Computed values

Formula; Space group; lab value; Method; Remark; E_form [eV/atom]
Nb8Al2C3N3; P-3m1; -; DFT-PBE; -; -0.76
WMoSe6; P4mm; -; rSCAN; doubtful: it includes the strain energy of another functional's geometry; 0.08
AgInO; P-42m, no. 111; -; DFT-r2SCAN; -; -0.30
Cs2IBr; P4/mmm; -; SevenNet-0 (machine-learned potential); -; -1.75
MoSeTe; R3m, no. 160; -; PBE+D3(BJ); -; -0.45
MoSSe; P-6m2, no. 187; -; DFT (LDA); -; -0.90
Co3Ni; P63/mmc, no. 194; -; PET-OMat-S (machine-learned potential); -; -0.02
LaS8Ta2Y; Cm, no. 8; -; PET-OMat-S (machine-learned potential); -; -1.30
C2Co3Mg2Ni3; P4mm, no. 99; -; DFT-PBEsol; doubtful: it includes the strain energy of another functional's geometry; -0.12
C3GeSi3Sn; P3m1, no. 156; -; PET-OMat-S (machine-learned potential); -; 0.31
Se2TaTe2W; P3m1, no. 156; -; PBE+D3(BJ); -; -0.42
rock-salt HfN; Fm-3m; formation enthalpy -369.3 kJ/mol (298 K); DFT-PBE; -; -1.68